DFT results

Q: What does DFT-HSE06 give for B substituting for Mg complexed with Li substituting for Mg in magnesium oxide (charge +1, spin 1/2, about Cs symmetry, nucleus: Mg with 6 O at 2.04 to 2.14 Å, 2.14 Å from the atom with the most spin, mean of 2 alike) (remark: HSE06, which gave the structure, may spread the hole too far; the isotropic part lacks core polarization)?
A: The magnesium-25 hyperfine interaction along the principal axis of weakest coupling is 1.75 MHz, the ²⁵Mg HFC principal component Aii (middle in magnitude) is 2.41 MHz and the ²⁵Mg principal hyperfine coupling constant of largest magnitude is 2.45 MHz.